According to r2SCAN, Sc2SeS2 [Fddd] has a modulus of rigidity (G) of 39 GPa and an elastic modulus of 97 GPa. According to r2SCAN+rVV10, BiSbS3 [Pnma] has a modulus of rigidity (G) of 19 GPa and an elastic modulus of 49 GPa. At the r2SCAN+rVV10 level, RuB26N27 [Cm] shows a modulus of rigidity (G) of 94 GPa and an elastic modulus of 231 GPa. According to r2SCAN+rVV10, LaNi2In2 [I4/mmm] has a modulus of rigidity (G) of 30 GPa and an elastic modulus of 82 GPa.